Calculations on the (0 0 1) chalcopyrite zinc tin nitride surface (Zn (out of ZnSn) termination above 2 N, from the bulk band edges) with DFT-HSE06 yield an electron affinity of 4.05 eV.
Calculations on the (10-14) MgZnTe2 surface in R3m (a half-occupied layer of MgZn termination above Te, from the bulk band edges) with DFT-HSE06 yield an electron affinity of 4.02 eV.
With DFT-HSE06, we obtain for a (1 0 0) slab of Ca5Si2O8(CO3) in P21/c (a half-occupied layer of Ca termination above O, O, O, Ca, SiO, SiO, Ca, O, O, O, 2 Ca and O, from the bulk band edges) an electron affinity of -1.13 eV.
With DFT-r2SCAN, we obtain for the (1 1 0) β-beryllium monoxide surface (a half-occupied layer of Be2O2 termination above Be, from the bulk band edges) an electron affinity of -0.55 eV. Experiment gives BeO (P63mc) an electron affinity of 1.5 eV.
Calculations on the (0 0 1) ZnAl2Se3S surface in P1 (a half-occupied layer of Al termination above 2 Se, from the bulk band edges) with DFT-HSE06 yield an electron affinity of 3.49 eV.
Calculations on the (0001) surface of WMo3Se8 in P-6m2 (ending in Se over Mo, Se, Se, Mo, Se, Se and Mo, from the bulk band edges) with r2SCAN+rVV10 yield an electron affinity of 4.17 eV.
Calculations on a (0 0 1) slab of Hg-1212 (Hg1212) (Hg termination above O, from the bulk band edges) with DFT-HSE06 yield an electron affinity of 3.52 eV.
With DFT-r2SCAN, we obtain for the (1 1 -1) Zn2Ge2AsP3 surface in C2 (ZnGeP2 termination above ZnGeAsP, from the bulk band edges) an electron affinity of 4.04 eV.
Calculations on the (10-1) surface of Ba4Cu2O7 in P21/c (ending in Ba over O, O and CuO, from the bulk band edges) with DFT-r2SCAN yield an electron affinity of 2.49 eV.
With r2SCAN+rVV10, we obtain for the (0 0 1) BaYCuTe3 surface in Cmcm (a half-occupied layer of BaCuTe termination above Te, from the bulk band edges) an electron affinity of 3.64 eV.
Calculations on the (11-21) Ba3Si6O12N2 surface in P-3 (N termination above SiO, from the bulk band edges) with DFT-HSE06 yield an electron affinity of 1.24 eV.
With DFT-r2SCAN, we obtain for the (1 1 0) cubic trihafnium tetranitride surface in I-43d (a half-occupied layer of Hf termination above HfN, from the bulk band edges) an electron affinity of 1.95 eV.
Calculations on the (1 0 0) erbium vanadate surface in I41/amd (O termination above ErVO2, from the bulk band edges) with DFT-HSE06 (remark: 4f levels left out) yield an electron affinity of 4.29 eV.
Calculations on the (101) surface of FePdTeO6 in P42nm (ending in FeO over O, from the bulk band edges) with DFT-r2SCAN yield an electron affinity of 5.42 eV.
With DFT-HSE06, we obtain for the (0 0 1) Ba2SiTe4 surface in P21/m (Ba termination above Te, from the bulk band edges) an electron affinity of 2.41 eV.
Calculations on the (0 0 1) Ba4P2O surface in I4/mmm (Ba termination above P, from the bulk band edges) with DFT-HSE06 yield an electron affinity of 2.01 eV.
Calculations on the (010) surface of Hg(OH)F in P212121 (ending in OF over Hg2H2, from the bulk band edges) with DFT-HSE06 yield an electron affinity of 4.83 eV.
Calculations on the (1 3 0) Ba2ZnSb2 surface in Ibam (Ba termination above Sb and BaSb, from the bulk band edges) with r2SCAN+rVV10 yield an electron affinity of 2.24 eV.
Calculations on the (0 0 1) Mg3Ta2O8 surface in C2/c (Mg termination above O, from the bulk band edges) with DFT-HSE06 yield an electron affinity of 2.27 eV.
Calculations on the (10-11) RbTbSe2 surface in R-3m (a half-occupied layer of Rb termination above Se, from the bulk band edges) with r2SCAN+rVV10 (remark: 4f levels left out) yield an electron affinity of 2.23 eV.
With r2SCAN+rVV10, we obtain for the (1 0 0) P2S7 surface in P21/c (S termination above S, from the bulk band edges) an electron affinity of 4.29 eV.
Calculations on the (3 1 -1) Sr2Ge3O8 surface in C2/m (O termination above O and Ge, from the bulk band edges) with DFT-HSE06 yield an electron affinity of 2.65 eV.
Calculations on the (2-1-16) silicon oxide phosphate surface in R-3 (O (out of 3 O) termination above 2 O, SiO, 2 O (out of 3 O) and O, from the bulk band edges) with DFT-HSE06 yield an electron affinity of 3.59 eV.
With DFT-r2SCAN, we obtain for the (1 0 1) Sr7GeN6 surface in Pbcn (Sr termination above Sr and SrN, from the bulk band edges) an electron affinity of 0.67 eV.